| formula | space group | system | method | remark | result | measured |
|---|---|---|---|---|---|---|
| half-Heusler TiPdSn | F-43m | - | r2SCAN meta-GGA | without LO-TO splitting | highest optical phonon frequency at Γ 219 cm⁻¹ | - |
| K2ScSbS4 | P2/m | - | DFT (PBEsol) | - | static relative permittivity 24.5 | - |
| La3As2 | C2/m | - | DFT (PBEsol) | - | calculated band gap Eg 0.00 eV | - |
| ordered In0.2Al0.8P | R3m | in the unit cell of InGa4P5 | SOGGA | - | calculated band gap Eg 0.84 eV | - |
| HfTe4 | P4/mcc | - | BEEF-vdW | - | calculated band gap Eg 0.00 eV | - |
| Ni2CuAl | I4/mmm | +1% biaxial strain in (001), no Poisson relaxation | HSE06 hybrid DFT | without LO-TO splitting | highest optical phonon frequency at Γ 305 cm⁻¹ | - |
| GdSnC | P4/nmm | in the unit cell of GdSnO | r2SCAN meta-GGA | - | N(E) within ~0.2 eV of EF 0.605 states/eV per atom; maximum atom-resolved spin moment 6.897 Bohr magnetons | - |
| NbRh2Al3 | P4/mmm | - | DFT (PBEsol) | - | enthalpy of formation -0.82 eV atom⁻¹ | - |
| ordered YSBr0.5I0.5 | Pmm2 | - | PET-OMat-S+D3(BJ) (machine-learned potential) | - | lowest optical phonon frequency at Γ (imaginary shown as negative) 40.54 cm⁻¹ | - |
| YHfPt4Ga2 | P-6m2 | - | BEEF-vdW | - | cell volume per atom 18.4 Å^3/atom | - |
| ZnSe | - | - | B1WC | - | calculated band gap Eg 2.23 eV | band gap = 2.7 eV (zincblende, 298 K) |
| AgSnCl3 | P1 | - | WC | - | enthalpy of formation -0.85 eV atom⁻¹ | - |
| Rh2AuAl | P4/mmm | - | HISS | - | calculated band gap Eg 0.00 eV | - |
| Na2TaBiO6 | R3 | - | r2SCAN meta-GGA | without LO-TO splitting | highest optical phonon frequency at Γ 827 cm⁻¹ | - |
| AgCd2InO4 | I-42m | - | r2SCAN+D4 | - | enthalpy of formation -1.11 eV atom⁻¹ | - |
| NiAs-type SnCu | - | under +3% shear between [0001] and [11-20] | r2SCAN+SOC | - | N(E) within ~0.2 eV of EF 0.318 states/eV per atom; ⟨vF⟩ 11.60 10⁵ m/s; E_strained − E_unstrained 2.811 meV/atom; shear stress τ 1.611 GPa | - |